h-BN, $\mathrm{V_{N}}$–$\mathrm{C_{N}}$, at the measured lattice, charge +1, spin 1/2, about Cs symmetry, nucleus: B with 1 N at 1.41 Å and 1 C at 1.51 Å, 1.51 Å from the atom with the most spin by HSE06 (remark: in a test radical the isotropic part was over 25% off the all-electron value) → isotropic ¹¹B hyperfine coupling a -22.2 MHz, axial ¹¹B hyperfine coupling b (A∥ = a + 2b) -2.89 MHz